DFT results

| crystal | space group | method | E_form [eV per atom] |
|---|---|---|---|
| AlMg2Na2O12P3 | Ibca, No. 73 | r2SCAN meta-GGA | -2.71 |